* a-SiO₂ (4.1 OH/nm²), TiI4 adsorbed on a full inhibitor layer of (dimethylamino)trimethylsilane (bound by SiMe3(NMe2) + H* → SiC3H9* + C2H7N; 2.8 per nm²), 1.45 nm² of surface per supercell: optB88-vdW//r2SCAN+rVV10 (remark: not checked against measurements; one patch of a glass that a learned potential made; the slab has a lower form) adsorption energy for molecular (undissociated) adsorption, negative if favourable -0.64 eV
* OH-terminated monoclinic HfO₂(1̄11) (2.3 terminal and 2.3 bridging OH nm⁻²), MoCl5 adsorbed on a full inhibitor layer of (dimethylamino)trimethylsilane (bound by SiMe3(NMe2) + H* → SiC3H9* + C2H7N; 3.1 per nm²), 1.31 nm² of surface per supercell: optB88-vdW//r2SCAN+rVV10 (remark: not checked against measurements) adsorption energy for molecular (undissociated) adsorption, negative if favourable -0.56 eV
* bare TiN(100), RuO4 adsorbed on a full inhibitor layer of diethyl sulfide (bound by Et2S → C2H5S* + C2H5*; 2.2 per nm²), 1.78 nm² cell: optB88-vdW//r2SCAN+rVV10 (remark: not checked against measurements; its electronic state is in doubt) adsorption energy for molecular (undissociated) adsorption, negative if favourable -4.93 eV